Relaxed structures from a DFT study of Co on Si's site at the Lomer edge dislocation in Si (Fd-3m)

They can include metastable forms and reference structures, such as a clean host or a free molecule. Learned potentials proposed many of the starting structures, and made any amorphous part.

The defect in the dipole's cell (CoSi559, charge -2, net moment 0.6 μB), relaxed in r2SCAN:
560
Lattice="19.118 -19.3038 -1.9265 19.1181 19.3038 1.9234 0 0 15.3992" pbc="T T T"
Si 19.199 -17.247 -0.001
Si 21.214 -15.864 -0.003
Si 17.389 -15.839 -0.002
Si 15.896 -11.673 -0.001
Si 19.63 -11.733 -0.003
Si 23.471 -11.728 -0.004
Si 12.129 -11.55 -0.001
Si 25.451 -10.365 -0.003
Si 10.191 -10.293 0
Si 14.053 -10.284 -0.001
Si 17.785 -10.31 -0.002
Si 21.554 -10.338 -0.005
Si 8.273 -6.475 0.001
Si 12.121 -6.465 0
Si 15.841 -6.286 -0.001
Si 19.543 -6.178 -0.004
Si 23.404 -6.159 -0.004
Si 27.36 -6.044 -0.003
Si 31.274 -6.036 -0.001
Si 10.194 -5.239 0
Si 6.489 -5.025 0
Si 13.904 -5.013 0
Si 17.596 -4.788 -0.003
Si 21.406 -4.789 -0.004
Si 25.311 -4.75 -0.003
Si 33.337 -4.74 0
Si 29.318 -4.572 -0.001
Si 9.006 -1.243 -0.001
Si 11.389 -1.239 0.001
Si 5.409 -0.766 0.001
Si 1.54 -0.71 0.001
Si 14.989 -0.741 -0.003
Si 22.696 -0.731 0.001
Si 35.904 -0.667 -0.001
Si 26.679 -0.56 -0.002
Si 18.989 -0.455 -0.002
Si 31.962 -0.542 -0.001
Si 20.201 1.971 1.694
Si 18.848 -18.591 1.924
Si 17.579 -14.481 1.923
Si 21.395 -14.492 1.922
Si 19.532 -13.101 1.922
Si 23.396 -13.131 1.921
Si 15.826 -12.988 1.924
Si 10.195 -9.011 1.925
Si 14.058 -8.997 1.924
Si 17.789 -8.972 1.922
Si 21.556 -8.946 1.92
Si 25.451 -8.929 1.922
Si 29.312 -8.928 1.925
Si 8.258 -7.752 1.926
Si 12.127 -7.743 1.924
Si 15.902 -7.605 1.921
Si 23.476 -7.561 1.92
Si 19.634 -7.549 1.919
Si 27.383 -7.484 1.925
Si 10.199 -3.992 1.926
Si 6.585 -3.722 1.925
Si 13.822 -3.707 1.922
Si 17.439 -3.389 1.89
Si 21.244 -3.41 1.916
Si 25.198 -3.369 1.933
Si 33.464 -3.341 1.926
Si 29.319 -3.112 1.927
Si 8.508 -2.478 1.924
Si 11.889 -2.475 1.925
Si 4.985 -2.101 1.925
Si 15.418 -2.08 1.915
Si 19.263 -1.966 1.876
Si 23.128 -2.049 1.903
Si 35.569 -2.021 1.924
Si 27.077 -1.904 1.923
Si 31.569 -1.895 1.924
Si 7.937 1.897 1.924
Si 12.437 1.901 1.925
Si 3.937 2.024 1.924
Si 16.421 2.049 1.919
Si 24.083 2.065 1.896
Si 34.52 2.103 1.923
Si 27.614 2.474 1.917
Si 30.999 2.483 1.925
Si 10.189 3.112 1.925
Si 6.042 3.345 1.922
Si 14.324 3.353 1.93
Si 18.272 3.448 1.915
Si 22.053 3.368 1.869
Si 25.675 3.697 1.917
Si 32.922 3.726 1.924
Si 29.303 3.99 1.922
Si 8.255 7.487 1.923
Si 12.124 7.486 1.926
Si 16.023 7.575 1.929
Si 19.871 7.555 1.924
Si 23.605 7.61 1.923
Si 27.377 7.742 1.923
Si 10.193 8.929 1.926
Si 14.05 8.939 1.929
Si 17.949 8.952 1.927
Si 21.717 8.976 1.924
Si 25.448 9 1.925
Si 23.68 12.991 1.924
Si 16.109 13.135 1.927
Si 19.974 13.105 1.926
Si 18.111 14.496 1.926
Si 21.926 14.484 1.925
Si 20.657 0.729 3.746
Si 19.199 -17.246 3.849
Si 21.215 -15.864 3.847
Si 17.389 -15.839 3.848
Si 15.896 -11.673 3.849
Si 19.63 -11.732 3.847
Si 23.471 -11.728 3.846
Si 12.127 -11.551 3.849
Si 25.451 -10.365 3.847
Si 14.052 -10.284 3.848
Si 17.785 -10.309 3.847
Si 21.554 -10.338 3.845
Si 12.122 -6.465 3.848
Si 15.85 -6.275 3.836
Si 19.54 -6.177 3.841
Si 23.403 -6.16 3.845
Si 6.49 -5.026 3.85
Si 13.905 -5.012 3.846
Si 17.606 -4.769 3.822
Si 21.405 -4.79 3.838
Si 9.005 -1.243 3.849
Si 14.985 -0.755 3.844
Si 18.857 -0.696 3.837
Si 22.716 -0.682 3.808
Si 35.903 -0.666 3.849
Si 26.659 -0.548 3.842
Si 31.96 -0.542 3.848
Si 7.545 0.545 3.849
Si 12.844 0.551 3.848
Si 3.602 0.67 3.849
Si 16.787 0.687 3.838
Si 24.517 0.759 3.838
Si 34.096 0.769 3.848
Si 28.115 1.244 3.845
Si 30.499 1.246 3.848
Si 10.189 4.575 3.85
Si 6.169 4.744 3.848
Si 18.093 4.805 3.845
Si 21.892 4.757 3.812
Si 25.596 5.007 3.839
Si 33.015 5.028 3.849
Si 29.307 5.239 3.846
Si 8.231 6.04 3.849
Si 19.966 6.179 3.844
Si 23.649 6.266 3.828
Si 27.378 6.463 3.845
Si 31.229 6.476 3.847
Si 21.72 10.313 3.849
Si 25.452 10.286 3.85
Si 23.61 11.676 3.849
Si 20.307 17.25 3.849
Si 8.272 -6.478 3.853
Si 27.36 -6.045 3.855
Si 31.274 -6.035 3.851
Si 10.194 -5.24 3.85
Si 25.31 -4.752 3.855
Si 33.337 -4.741 3.85
Si 29.317 -4.574 3.85
Si 11.388 -1.241 3.85
Si 5.409 -0.765 3.85
Si 1.539 -0.709 3.851
Si 14.205 4.746 3.854
Si 12.149 6.041 3.853
Si 16.099 6.17 3.853
Si 17.951 10.343 3.852
Si 14.052 10.371 3.853
Si 16.034 11.732 3.853
Si 19.876 11.736 3.851
Si 12.13 11.823 3.853
Si 22.116 15.841 3.851
Si 18.292 15.867 3.852
Si 20.3 2.04 5.734
Si 18.848 -18.591 5.773
Si 17.58 -14.481 5.773
Si 21.395 -14.492 5.772
Si 19.532 -13.101 5.772
Si 23.397 -13.131 5.771
Si 15.826 -12.987 5.774
Si 10.193 -9.013 5.774
Si 14.06 -8.992 5.769
Si 17.788 -8.97 5.771
Si 21.554 -8.945 5.769
Si 25.45 -8.929 5.772
Si 29.312 -8.928 5.776
Si 8.251 -7.762 5.775
Si 12.126 -7.743 5.773
Si 15.905 -7.597 5.764
Si 23.474 -7.561 5.77
Si 19.632 -7.547 5.767
Si 27.382 -7.485 5.777
Si 10.196 -3.992 5.774
Si 6.583 -3.722 5.774
Si 13.813 -3.712 5.773
Si 17.402 -3.441 5.765
Si 21.218 -3.427 5.766
Si 25.159 -3.338 5.767
Si 33.46 -3.34 5.775
Si 29.308 -3.108 5.773
Si 8.506 -2.477 5.773
Si 11.885 -2.476 5.775
Si 4.984 -2.1 5.775
Si 15.411 -2.088 5.769
Si 19.211 -2.035 5.767
Si 23.055 -2.009 5.758
Si 35.567 -2.02 5.774
Si 27.055 -1.891 5.771
Si 31.565 -1.893 5.774
Si 7.94 1.896 5.774
Si 12.448 1.897 5.774
Si 3.938 2.024 5.774
Si 16.447 2.025 5.771
Si 24.093 2.089 5.766
Si 34.521 2.103 5.773
Si 27.619 2.479 5.771
Si 30.998 2.48 5.773
Si 10.195 3.112 5.774
Si 6.044 3.345 5.772
Si 14.343 3.344 5.777
Si 18.292 3.434 5.768
Si 22.105 3.447 5.767
Si 25.69 3.714 5.77
Si 32.921 3.725 5.773
Si 29.309 3.995 5.773
Si 8.256 7.486 5.774
Si 12.126 7.485 5.778
Si 19.874 7.549 5.771
Si 16.029 7.568 5.778
Si 23.595 7.59 5.759
Si 27.374 7.74 5.771
Si 10.194 8.928 5.777
Si 14.054 8.935 5.778
Si 17.951 8.948 5.775
Si 21.718 8.971 5.772
Si 25.44 8.988 5.767
Si 29.307 9.009 5.772
Si 23.68 12.989 5.775
Si 16.11 13.135 5.778
Si 19.974 13.103 5.777
Si 18.111 14.495 5.776
Si 21.926 14.483 5.775
Si 19.199 -17.246 7.698
Si 21.215 -15.864 7.696
Si 17.389 -15.839 7.698
Si 15.896 -11.67 7.698
Si 19.629 -11.731 7.697
Si 23.469 -11.727 7.695
Si 12.131 -11.545 7.7
Si 25.45 -10.365 7.696
Si 14.057 -10.276 7.699
Si 17.784 -10.306 7.697
Si 21.552 -10.337 7.695
Si 8.27 -6.479 7.697
Si 12.119 -6.466 7.698
Si 15.837 -6.293 7.698
Si 19.537 -6.183 7.695
Si 23.397 -6.159 7.695
Si 27.348 -6.032 7.696
Si 31.271 -6.034 7.698
Si 10.191 -5.241 7.698
Si 6.489 -5.026 7.699
Si 13.902 -5.014 7.699
Si 17.589 -4.797 7.696
Si 21.4 -4.792 7.696
Si 25.288 -4.731 7.696
Si 33.334 -4.74 7.699
Si 29.311 -4.569 7.698
Si 9.005 -1.243 7.699
Si 11.388 -1.241 7.7
Si 5.409 -0.766 7.7
Si 14.984 -0.76 7.697
Si 1.539 -0.709 7.7
Si 18.849 -0.705 7.697
Si 22.713 -0.672 7.696
Si 35.903 -0.666 7.699
Si 26.656 -0.544 7.697
Si 31.959 -0.542 7.699
Si 7.545 0.545 7.699
Si 12.846 0.549 7.7
Si 3.602 0.67 7.699
Si 16.788 0.679 7.701
Si 20.653 0.716 7.7
Si 24.518 0.765 7.7
Si 34.095 0.769 7.698
Si 28.115 1.245 7.697
Si 30.498 1.246 7.699
Si 10.193 4.574 7.7
Si 6.17 4.744 7.698
Si 14.214 4.739 7.702
Si 18.109 4.795 7.701
Si 21.914 4.799 7.701
Si 25.601 5.014 7.698
Si 33.016 5.028 7.698
Si 29.312 5.242 7.699
Si 8.233 6.039 7.699
Si 12.156 6.037 7.701
Si 16.109 6.163 7.702
Si 19.969 6.187 7.701
Si 23.667 6.294 7.699
Si 27.384 6.466 7.699
Si 31.233 6.479 7.699
Si 17.953 10.339 7.702
Si 21.721 10.307 7.699
Si 25.444 10.27 7.699
Si 14.053 10.37 7.701
Si 16.036 11.73 7.702
Si 19.877 11.732 7.701
Si 23.61 11.672 7.698
Si 12.13 11.822 7.701
Si 22.115 15.842 7.7
Si 18.29 15.867 7.701
Si 20.306 17.25 7.699
Si 18.848 -18.591 9.623
Si 17.579 -14.481 9.622
Si 21.394 -14.492 9.621
Si 19.531 -13.101 9.621
Si 23.396 -13.131 9.62
Si 15.825 -12.986 9.623
Si 10.196 -9.01 9.625
Si 14.062 -8.991 9.628
Si 17.788 -8.97 9.624
Si 21.554 -8.945 9.621
Si 25.449 -8.929 9.62
Si 29.312 -8.928 9.619
Si 8.259 -7.751 9.624
Si 12.128 -7.741 9.625
Si 15.906 -7.597 9.632
Si 23.473 -7.56 9.621
Si 19.632 -7.547 9.623
Si 27.381 -7.485 9.617
Si 10.194 -3.993 9.623
Si 6.583 -3.723 9.623
Si 13.813 -3.712 9.625
Si 17.401 -3.441 9.625
Si 21.218 -3.426 9.624
Si 25.159 -3.338 9.624
Si 33.461 -3.341 9.625
Si 29.308 -3.108 9.623
Si 8.506 -2.478 9.624
Si 11.884 -2.478 9.625
Si 4.984 -2.101 9.624
Si 15.41 -2.088 9.626
Si 19.21 -2.034 9.629
Si 23.054 -2.007 9.637
Si 35.567 -2.021 9.623
Si 27.054 -1.891 9.624
Si 31.565 -1.893 9.624
Si 7.94 1.896 9.623
Si 12.447 1.897 9.625
Si 3.938 2.024 9.623
Si 16.445 2.026 9.629
Si 24.093 2.089 9.632
Si 34.521 2.103 9.623
Si 27.619 2.479 9.624
Si 30.998 2.48 9.624
Si 10.195 3.112 9.625
Si 6.044 3.344 9.622
Si 14.343 3.345 9.629
Si 18.291 3.434 9.635
Si 22.105 3.448 9.636
Si 25.69 3.714 9.626
Si 32.921 3.725 9.623
Si 29.308 3.994 9.624
Si 8.256 7.486 9.623
Si 12.126 7.483 9.624
Si 19.874 7.549 9.631
Si 16.028 7.568 9.624
Si 23.595 7.59 9.639
Si 27.375 7.74 9.626
Si 10.196 8.925 9.624
Si 14.054 8.935 9.624
Si 17.951 8.948 9.628
Si 21.718 8.971 9.627
Si 25.44 8.988 9.631
Si 29.308 9.011 9.624
Si 23.679 12.989 9.622
Si 16.108 13.135 9.626
Si 19.973 13.103 9.625
Si 18.11 14.495 9.625
Si 21.925 14.483 9.624
Si 20.301 2.041 9.663
Si 19.199 -17.247 11.548
Si 21.214 -15.864 11.546
Si 17.389 -15.839 11.547
Si 15.896 -11.673 11.548
Si 19.63 -11.732 11.547
Si 23.47 -11.728 11.545
Si 12.129 -11.55 11.549
Si 25.45 -10.364 11.545
Si 10.191 -10.293 11.55
Si 14.053 -10.284 11.549
Si 17.785 -10.309 11.548
Si 21.554 -10.338 11.545
Si 8.273 -6.475 11.55
Si 19.539 -6.177 11.55
Si 23.402 -6.159 11.546
Si 27.359 -6.044 11.539
Si 31.274 -6.036 11.547
Si 10.195 -5.239 11.55
Si 6.49 -5.025 11.549
Si 25.308 -4.75 11.538
Si 33.336 -4.74 11.549
Si 29.317 -4.574 11.546
Si 9.005 -1.243 11.549
Si 5.409 -0.766 11.549
Si 1.539 -0.71 11.55
Si 35.903 -0.667 11.548
Si 31.96 -0.542 11.549
Si 7.545 0.545 11.549
Si 3.602 0.67 11.548
Si 34.096 0.768 11.547
Si 28.115 1.244 11.549
Si 30.499 1.246 11.55
Si 10.189 4.575 11.549
Si 6.169 4.744 11.547
Si 14.204 4.746 11.549
Si 33.015 5.029 11.547
Si 29.308 5.24 11.549
Si 8.231 6.039 11.548
Si 12.15 6.04 11.549
Si 16.097 6.171 11.55
Si 31.23 6.478 11.547
Si 21.72 10.313 11.55
Si 25.453 10.286 11.548
Si 14.052 10.371 11.548
Si 19.875 11.736 11.55
Si 23.61 11.676 11.548
Si 12.13 11.822 11.548
Si 22.115 15.841 11.549
Si 20.306 17.249 11.548
Si 12.122 -6.465 11.55
Si 15.85 -6.275 11.56
Si 13.905 -5.011 11.552
Si 17.605 -4.769 11.569
Si 21.403 -4.789 11.555
Si 11.388 -1.241 11.55
Si 14.985 -0.754 11.55
Si 18.854 -0.695 11.558
Si 22.714 -0.68 11.587
Si 26.659 -0.548 11.553
Si 12.844 0.551 11.552
Si 16.786 0.688 11.563
Si 24.516 0.759 11.562
Si 18.09 4.808 11.554
Si 21.891 4.757 11.59
Si 25.596 5.007 11.558
Si 19.965 6.179 11.558
Si 23.649 6.266 11.57
Si 27.378 6.463 11.551
Si 17.951 10.343 11.551
Si 16.034 11.732 11.551
Si 18.29 15.867 11.55
Si 20.653 0.731 11.653
Si 18.849 -18.591 13.473
Si 17.58 -14.482 13.472
Si 21.395 -14.492 13.471
Si 19.532 -13.101 13.471
Si 23.396 -13.131 13.47
Si 15.826 -12.988 13.473
Si 10.195 -9.011 13.474
Si 14.058 -8.997 13.474
Si 17.789 -8.972 13.473
Si 21.556 -8.946 13.47
Si 25.451 -8.929 13.47
Si 29.312 -8.928 13.471
Si 8.257 -7.752 13.475
Si 12.127 -7.742 13.474
Si 15.902 -7.605 13.475
Si 23.475 -7.561 13.471
Si 19.634 -7.549 13.472
Si 27.382 -7.484 13.47
Si 10.2 -3.99 13.475
Si 6.585 -3.722 13.474
Si 13.821 -3.706 13.476
Si 17.438 -3.389 13.501
Si 21.242 -3.408 13.475
Si 25.196 -3.367 13.46
Si 33.464 -3.341 13.475
Si 29.318 -3.112 13.469
Si 8.508 -2.478 13.474
Si 11.889 -2.474 13.476
Si 4.985 -2.1 13.475
Si 15.418 -2.079 13.48
Si 19.26 -1.964 13.52
Si 23.124 -2.046 13.494
Si 35.569 -2.021 13.473
Si 27.075 -1.903 13.473
Si 31.569 -1.895 13.474
Si 7.937 1.897 13.473
Si 12.436 1.901 13.474
Si 3.937 2.024 13.473
Si 16.419 2.05 13.48
Si 24.082 2.065 13.504
Si 34.52 2.103 13.472
Si 27.614 2.474 13.477
Si 30.999 2.483 13.473
Si 10.188 3.112 13.474
Si 6.042 3.345 13.472
Si 14.322 3.354 13.474
Si 22.052 3.368 13.534
Si 18.268 3.451 13.483
Si 25.675 3.697 13.48
Si 32.922 3.726 13.471
Si 29.304 3.991 13.474
Si 8.255 7.487 13.472
Si 12.124 7.486 13.473
Si 16.023 7.575 13.473
Si 19.87 7.555 13.478
Si 23.604 7.61 13.475
Si 27.376 7.743 13.474
Si 10.193 8.928 13.473
Si 14.049 8.939 13.473
Si 17.949 8.952 13.476
Si 21.717 8.976 13.474
Si 25.448 9 13.472
Si 23.68 12.991 13.473
Si 16.109 13.135 13.476
Si 19.974 13.105 13.475
Si 18.11 14.495 13.475
Si 21.926 14.484 13.474
Si 20.194 1.975 13.7
Si 7.545 0.545 15.398
Si 12.843 0.555 15.399
Si 3.602 0.67 15.398
Si 16.789 0.706 15.399
Co 20.801 0.681 15.395
Si 24.518 0.693 15.4
Si 34.097 0.768 15.397
Si 28.126 1.234 15.396
Si 30.506 1.249 15.398
Si 10.187 4.576 15.399
Si 6.168 4.744 15.397
Si 14.201 4.749 15.401
Si 18.074 4.822 15.4
Si 21.916 4.803 15.4
Si 25.599 5.011 15.398
Si 33.016 5.027 15.397
Si 29.31 5.24 15.398
Si 8.23 6.04 15.398
Si 12.147 6.042 15.401
Si 16.089 6.183 15.401
Si 19.961 6.184 15.401
Si 23.668 6.296 15.399
Si 27.382 6.464 15.398
Si 31.232 6.476 15.397
Si 17.95 10.343 15.401
Si 21.72 10.314 15.399
Si 25.451 10.285 15.398
Si 14.052 10.371 15.4
Si 16.034 11.733 15.401
Si 19.875 11.736 15.4
Si 23.609 11.676 15.398
Si 12.13 11.822 15.4
Si 22.116 15.842 15.399
Si 18.291 15.867 15.401
Si 20.307 17.25 15.398
